Calculated properties

Calculations on an In atom (neighbours O at 2.14, 2.14, 2.15, 2.21 and 2.29 Å; nearest metal Ga at 3.20 Å; 3.0 Å from the defect) at an O vacancy holding one H (charge 0; as H on metal; the missing O was bonded to 1 In and 2 Ga; nearest metals Ga at 1.7 Å, In at 2.1 Å, Ga at 2.4 Å, In at 3.0 Å and Ga at 3.6 Å) in amorphous InGaO_x (In/Ga = 1/2) with HSE06 on r2SCAN geometries (remark: a learned potential made the glass; it may ionize in a larger cell; this form is never the stable one in HSE06) yield a local s spin magnetization inside the PAW sphere of 0.024 electrons, a l = 1 projected spin population in the atom's PAW augmentation sphere of 0.013 electrons and a d-orbital spin population in the atom's PAW sphere of 0.005 electrons.
Calculations on an O atom (of a hydroxyl; neighbours Zn at 2.06 Å (which has 4 O), In at 2.23 Å (5 O), In at 2.42 Å (6 O); H at 0.978 Å; 0.98 Å from the defect) at interstitial H (charge +1; as a hydroxyl; nearest metals Zn at 2.5 Å, In at 2.7 Å, In at 2.8 Å, In at 3.2 Å and In at 3.2 Å) in a-InGaZnO (In:Ga:Zn = 2:1:1) (spectrum broadened by 1 eV, photon energies calibrated using the experimental ZnO peak) with r2SCAN with half a core hole (remark: such values missed their lab check; a learned potential made the glass) yield an O K-edge XANES onset energy at σ = 0.25 Mb of 533.13 eV, a centroid energy of the O K-edge absorption spectrum between 528 and 548 eV of 539.75 eV, a photon energy of the 1st of 2 absorption maxima at the oxygen K edge of 538.5 eV and a photon energy of O K-edge absorption peak 2 of 2 of 544.3 eV.
Calculations on an O atom (bonded to H and C; donating an H bond to O) of intact adsorbed EtCOOH on bare anatase TiO2(101) (coverage 0.86 per nm²) with r2SCAN+rVV10 yield an oxygen–hydrogen bond length of 1.01 Å, an oxygen–carbon bond length of 1.30 Å, a H···A contact length of the donated hydrogen bond (A = O) of 1.58 Å and a height z (z = 0 at the top heavy atom of the adsorbate-free surface) of 2.0 Å.
Calculations on magnesium at the coincidence-lattice interface of molybdenum (110) with the tantalum-terminated (0001) face of WC-type TaN (1 solute per 1.05 nm², 15:14 surface unit cell match, twist angle 0.4°, TaN strain 1.4% and -0.7%) with r²SCAN (remark: this method missed its lab check; an idealized interface, with no sites tried inside the TaN; the host has moments that may be an artifact) yield a ΔW_sep per solute atom (Rice-Wang), solute on the Mo fracture surface, negative for embrittlement of -1.19 eV and a change in the Griffith work of interfacial separation due to the solute (solute on the Mo fracture surface) of -0.18 J/m².
With DD-PBE0 on HSE06 geometries, we obtain for Ca substituting for Al neighboring Hf substituting for Al in w-AlN (charge +1, spin 1/2, about C1 symmetry, nucleus: N with 3 Al at 1.90 to 1.94 Å and 1 Ca at 2.19 Å, with the most spin) a ¹⁴N Fermi contact hyperfine constant of 24.0 MHz, a ¹⁴N anisotropic hyperfine constant b (A∥ = a + 2b) of 35.7 MHz, a ¹⁴N nuclear quadrupole coupling constant of 4.98 MHz and a N↑ − N↓ in the atom's Voronoi cell of 0.746 electrons.
Calculations on antipolar orthorhombic (Pbca) Hf0.5Zr0.5O2 with Sc on 3.12% of the cation sites and H on 1.56% of the anion sites (stress-free, one quasi-random Zr16Hf15ScO63H cell) with HSE06 on r2SCAN+rVV10 geometries (remark: not checked against measurements) yield an energy relative to the polar orthorhombic Pca2_1 phase of -7.2 meV per formula unit.
With HSE06 on r2SCAN geometries, we obtain for an In atom (neighbours O at 2.04, 2.06, 2.13, 2.19 and 2.20 Å; nearest metal Ga at 2.85 Å; 7.24 Å from the defect) at an O vacancy holding one H (charge 0; as H on metal; the missing O was bonded to 1 In, 1 Ga and 2 Zn; nearest metals Zn at 2.0 Å, Zn at 2.0 Å, Ga at 2.5 Å, In at 2.6 Å and Ga at 3.3 Å) in non-crystalline InGaZnO4 (remark: not checked against measurements; a learned potential made the glass; this method's Ga and In couplings were 30 to 70% too small in two measured radicals; the isotropic part lacks core polarization; this form is never the stable one in HSE06) a ¹¹⁵In isotropic hyperfine coupling constant of 52.6 MHz, a ¹¹⁵In A-tensor principal value (smallest by absolute value) of 51.3 MHz, a ¹¹⁵In hyperfine interaction along the principal axis of second-strongest coupling of 51.8 MHz and a ¹¹⁵In hyperfine coupling tensor principal component (largest in magnitude) of 54.7 MHz.
With r2SCAN-D4/SMD//B3LYP-D4, we obtain for the H3O⁺-assisted cleavage of the Si–N bond of Si(NH2)F2-NHSiH3 (a Si3N4 model cluster) by H3PO4 in water (with 3 extra water molecules treated explicitly, 1 mol L⁻¹ preassembled etchant, via an associative pathway) (remark: this method missed its lab check; probably overstates the barrier, as another protonated group would leave first; ωB97M-V's Si-N barriers are far below those from measured etch rates) a Gibbs free energy of activation ΔG‡ at 25 °C for the greatest climb from the reactants or any previously reached minimum of 53.0 kJ/mol and a base-10 logarithm of the per-bond Eyring rate in s⁻¹ at 25 °C and a pre-associated etchant concentration of 1 mol L⁻¹ of 3.5.
Calculations on the wet-etch reaction in which aqueous NH2O⁻ breaks the Ge-Ge bond of germanium modeled as a GeH(GeH3)2-GeH3 cluster (reactants plus 3 explicit H2O, etchant conc. 1 M, direct non-adduct route) with ωB97M-V/SMD//B3LYP-D4 (remark: this method missed its lab check) yield an electronic energy change on forming the reactant complex from the isolated reactants of -29.6 kJ/mol, an electronic energy of the intermediate (bond cleaved, new group on the center) relative to the separated reactants of 25.9 kJ/mol, an electronic energy of TS2 (H transfer) relative to the separated reactants of 83.0 kJ/mol and an electronic energy of the post-reaction complex with respect to the separated reactants of -6.0 kJ/mol.
With r²SCAN, we obtain for an O atom (bonded to 1 In and 3 Zn at 1.95 to 2.25 Å) in amorphous InZnO_x (In/Zn = 1/5) (defect-free quenched configuration #3) (remark: such values missed their lab check; a learned potential made the glass) a ¹⁷O quadrupolar coupling constant C_Q of 3.76 MHz and an electric field gradient asymmetry parameter of 0.34.
Calculations on diffusion of the interstitial O along the coincidence interface of NiAl(110) with two sheets of graphene (supercell with 9:20 surface unit cells, rotation angle 30°, in-plane strains in graphene of 0.8% and -1.2%) with RPBE+D4 (remark: the same calculation in r2SCAN missed its lab check; an idealized interface) yield a segregation energy relative to the same defect in bulk NiAl (negative = favourable) of -2.65 eV.
With HSE06 on r2SCAN geometries, we obtain for an O atom (bonded to 1 Ga and 3 Zn at 1.89 to 2.33 Å) in a-InGaZnO (In:Ga:Zn = 1:3:6) (defect-free quenched configuration #7) (remark: such values missed their lab check; a learned potential made the glass) a ¹⁷O quadrupolar coupling constant C_Q of 2.56 MHz.
With r²SCAN, we obtain for the 180° domain wall on (100) in polar orthorhombic (Pca21) Hf0.5Zr0.5O2 (with the tetragonal pattern reversed and the polar layers in register, cations ordered in planes that alternate along c, at -1% biaxial strain across the polar axis) (remark: not checked against measurements; the functionals may have ended in unlike forms of the wall) a domain wall formation energy per unit area of 228.4 mJ/m².
With r2SCAN + T-matrix and Boltzmann transport, we obtain for a substitutional Cr impurity in diamond-cubic Ge (neutral defect with 2 unpaired electrons, concentration 1 × 10²⁰ cm⁻³) (remark: this method missed its lab check; leaves out scattering by the defect's spin or reorientation) a phonon thermal conductivity at room temperature with the defect's mass mismatch but unchanged force constants of 58.8 W m-1 K-1 and a κL (300 K, defect IFC perturbation only) of 37.8 W m-1 K-1.
Calculations on vacancy-mediated La diffusion in OsAl [Pm-3m] (Al-site substitutional–vacancy pair, vacancy also on the Al site) with RPBE on r2SCAN geometries (remark: not checked against measurements; an upper bound; activation energies built on it missed their lab check) yield a 3D migration barrier of 4.46 eV and an E_saddle,max (solute hops) − E_min (solute–vacancy pair) of 2.39 eV.
Calculations on Sn at the Ru(0001)/N-terminated WC-type TaN(0001) coincidence interface (1 solute per 1.01 nm², 16:13 surface unit cell match, twist angle 13.9°, TaN strain 2.2% and 2.2%) with RPBE (remark: the same calculation in r2SCAN missed its lab check; an idealized interface, with no sites tried inside the TaN; the fracture surfaces are metastable) yield a change in Griffith work of interfacial separation per solute atom (Rice-Wang, negative if embrittling), solute on the TaN fracture surface of -1.46 eV.